With RPBE, we obtain for the (010) face of orthorhombic La$_4$P$_3$Se (Cmmm) (remark: on the La2PSe side of (010), next to La and P, at a higher saddle than the lowest, with the bond at 1.47 Å) a RPBE transition-state energy for N$_2$ dissociation of 2.626 eV.
Calculations on the (210) face of orthorhombic TaCoB$_2$ (Pnma) with RPBE (remark: on (210), next to B, Co and Ta, at a higher saddle than the lowest, with the bond at 1.82 Å) yield a RPBE transition-state energy for N$_2$ dissociation of 0.49 eV.